Calculated properties

Formula  System  Functional  Remark  Result
Er-substituted m-phase ZrO2 (P21/c) with an Er cation fraction of 6.25% and a compensating O-vacancy fraction of 1.56%  clamped to the polar phase's (001) plane at +2% biaxial strain, in its own lowest orientation, one quasi-random Zr30Er2O63 cell  r2SCAN+rVV10  not checked against measurements  mean strain-clamped static permittivity, electronic plus ionic 19.2; strain-clamped static permittivity along the film normal, with both the long axis and the twofold axis in the plane of the film 21.4; orientationally averaged ε_∞ 4.77; ε_min^S (static, smallest principal value) 16.5; intermediate principal low-frequency dielectric constant at constant strain, ionic plus electronic 19.5; ε_max^S (static, largest principal value) 21.5
tetragonal (P42/nmc) Hf0.5Zr0.5O2:Sc with Sc at a cation-site fraction of 6.25% and compensating V_O at an O-site fraction of 1.56%  clamped to the polar phase's (111) plane at -1% biaxial strain, in its own lowest orientation, one quasi-random Hf15Zr15Sc2O63 cell  LDA  the same calculation in r2SCAN+rVV10 missed its lab check  mean strain-clamped static permittivity, electronic plus ionic 45.0; clamped static out-of-plane κ for a fourfold axis about 55° to the film normal 55.2; ε_min^S (static, smallest principal value) 20.6; intermediate principal low-frequency dielectric constant at constant strain, ionic plus electronic 42.6; ε_max^S (static, largest principal value) 71.9
anatase TiO2 with 4 Y for Ti and 2 O vacancies in 8 formula units  lowest arrangement found, stress-free, space group C2/c, the ideal anatase cell's axes a ≤ b, single domain at 0 K and fixed strain  r2SCAN+rVV10 with PBEsol's Born charges and ε∞  this method missed its lab check; the anatase cell is probably only metastable; the anatase cell is partly reconstructed  mean zero-frequency dielectric permittivity ε(0) 13.1; static relative permittivity along the a axis 11.0; ε_b(0) 15.7; static relative permittivity along the c axis 12.6
perovskite (SrHfO3)_8 cell with Sc occupying 1 and Ta occupying 1 of the Hf positions  lowest arrangement found, stress-free, space group P-1, pseudocubic axes a ≤ b ≤ c, single domain at 0 K and fixed strain  LDA  the same calculation in r2SCAN+rVV10 missed its lab check  mean zero-frequency dielectric permittivity ε(0) 30.0; static relative permittivity along the a axis 29.8; ε_b(0) 30.3; static relative permittivity along the c axis 29.7
La-substituted polar orthorhombic ZrO2 with La on 6.25% of cation sites and 1.56% of the O sites vacant to compensate it  (001) film at -2% biaxial strain, one quasi-random Zr30La2O63 cell  LDA  not checked against measurements  mean strain-clamped static permittivity, electronic plus ionic 25.4; out-of-plane static relative permittivity of the film, strain-clamped 29.9; orientationally averaged ε_∞ 5.47; static relative permittivity ε_r along the long axis a at constant strain 20.8; static dielectric tensor component ε_22 at constant strain 25.5; ε_cc(0) at fixed strain, c being the polar axis 29.9
perovskite BaZrO3:Ca (6 Ca_Ba per 8 f.u.)  one quasi-random cell, stress-free, space group P42mc, pseudocubic axes a ≤ b ≤ c, single domain at 0 K and fixed strain  PBEsol  the same calculation in r2SCAN+rVV10 missed its lab check; the perovskite cell's tilts and polarity may come from its cation order; a very soft mode makes the permittivity uncertain along one axis; the cell is polar, so this may be a frozen ferroelectric's response  mean zero-frequency dielectric permittivity ε(0) 71.1; static relative permittivity along the a axis 38.2; ε_b(0) 87.5; static relative permittivity along the c axis 87.5
polar orthorhombic (Pca21) Hf0.5Zr0.5O2 with Al on 3.12% of the cation sites, Y on 3.12% of the cation sites and compensating vacancies on 1.56% of the O sites  stress-free, one quasi-random Hf15Zr15AlYO63 cell  r2SCAN  -  mean strain-clamped static permittivity, electronic plus ionic 23.9; static relative permittivity ε_r along the long axis a at constant strain 19.8; static dielectric tensor component ε_22 at constant strain 25.6; ε_cc(0) at fixed strain, c being the polar axis 26.2
Ca-substituted m-phase Hf0.5Zr0.5O2 (P21/c) with a Ca cation fraction of 3.12% and a compensating O-vacancy fraction of 1.56%  clamped to the polar phase's (111) plane at +2% biaxial strain, in its own lowest orientation, one quasi-random Zr16Hf15CaO63 cell  PBEsol  not checked against measurements  mean strain-clamped static permittivity, electronic plus ionic 20.4; strain-clamped static relative permittivity normal to the film, long axis at about 55° and twofold axis at about 55° to the normal, which lies in the obtuse angle 21.3; orientationally averaged ε_∞ 5.23; ε_min^S (static, smallest principal value) 17.1; intermediate principal low-frequency dielectric constant at constant strain, ionic plus electronic 21.8; ε_max^S (static, largest principal value) 22.4
m-Hf0.5Zr0.5O2 (space group P21/c) with uncompensated oxygen vacancies at 4.69% of oxygen sites  stress-free, one quasi-random Hf16Zr16O61 cell  r2SCAN  not checked against measurements  mean strain-clamped static permittivity, electronic plus ionic 19.3; orientationally averaged ε_∞ 5.37; ε_min^S (static, smallest principal value) 15.8; intermediate principal low-frequency dielectric constant at constant strain, ionic plus electronic 19.8; ε_max^S (static, largest principal value) 22.2
perovskite-structured GdScO3  (001) film at -3% biaxial strain, space group P21/m, pseudocubic axes a ≤ b, single domain at 0 K and fixed strain  r2SCAN+rVV10 with PBEsol's Born charges and ε∞  not checked against measurements  mean zero-frequency dielectric permittivity ε(0) 24.9; static relative permittivity along the film normal 29.5; static relative permittivity along the a axis 19.1; ε_b(0) 26.2; static relative permittivity along the c axis 29.4
(Be, Ta) co-doped rutile TiO2 with 1 Be and 2 Ta on Ti sites in 8 formula units  lowest arrangement found, stress-free, space group Cm, the ideal rutile cell's axes a ≤ b, single domain at 0 K and fixed strain  PBEsol  the same calculation in r2SCAN+rVV10 missed its lab check; the rutile cell is partly reconstructed; the cell is polar, so this may be a frozen ferroelectric's response; undoped rutile TiO2 comes out much too soft  mean zero-frequency dielectric permittivity ε(0) 71.3; static relative permittivity along the a axis 53.3; ε_b(0) 101; static relative permittivity along the c axis 59.0
rutile polymorph of TiO2  (100) film strained 25% of the way to the lattice of IrO2, space group P42nm, the ideal rutile cell's axes, single domain at 0 K and fixed strain  PBEsol  the same calculation in r2SCAN+rVV10 missed its lab check; functionals disagree on whether it's polar; the cell is polar, so this may be a frozen ferroelectric's response; undoped rutile TiO2 comes out much too soft  mean zero-frequency dielectric permittivity ε(0) 233; static relative permittivity along the film normal 230; static relative permittivity along the a axis 230; ε_b(0) 221; static relative permittivity along the c axis 247
Ca-substituted m-phase HfO2 (P21/c) with a Ca cation fraction of 6.25% and a compensating O-vacancy fraction of 3.12%  clamped to the polar phase's (001) plane at 0% biaxial strain, in its own lowest orientation, one quasi-random Hf30Ca2O62 cell  PBEsol  not checked against measurements  mean strain-clamped static permittivity, electronic plus ionic 17.7; static κ normal to the film at fixed strain, long axis out-of-plane, 2-fold axis in-plane 15.4; orientationally averaged ε_∞ 4.84; ε_min^S (static, smallest principal value) 15.0; intermediate principal low-frequency dielectric constant at constant strain, ionic plus electronic 18.9; ε_max^S (static, largest principal value) 19.3
polar orthorhombic (Pca21) ZrO2 with Sc on 6.25% of the cation sites, compensating vacancies on 1.56% of the O sites and uncompensated vacancies on 3.12% of the O sites  stress-free, one quasi-random Zr30Sc2O61 cell  LDA  not checked against measurements  mean strain-clamped static permittivity, electronic plus ionic 25.4; orientationally averaged ε_∞ 6.04; static relative permittivity ε_r along the long axis a at constant strain 21.4; static dielectric tensor component ε_22 at constant strain 26.2; ε_cc(0) at fixed strain, c being the polar axis 28.6
tetragonal (P42/nmc) Hf0.5Zr0.5O2:Eu with Eu at a cation-site fraction of 18.8% and compensating V_O at an O-site fraction of 4.69%  stress-free, one quasi-random Hf13Zr13Eu6O61 cell  PBEsol  the same calculation in r2SCAN+rVV10 missed its lab check; the tetragonal cell is distorted, and is tetragonal only on average; nearer to cubic than to tetragonal  mean strain-clamped static permittivity, electronic plus ionic 31.2; ε_min^S (static, smallest principal value) 28.4; intermediate principal low-frequency dielectric constant at constant strain, ionic plus electronic 30.6; ε_max^S (static, largest principal value) 34.6
m-ZrO2 (space group P21/c) with substitutional Gd at 12.5% of cation sites and F at 6.25% of anion sites  stress-free, one quasi-random Zr28Gd4O60F4 cell  LDA  -  mean strain-clamped static permittivity, electronic plus ionic 18.6; ε_min^S (static, smallest principal value) 15.8; intermediate principal low-frequency dielectric constant at constant strain, ionic plus electronic 19.5; ε_max^S (static, largest principal value) 20.4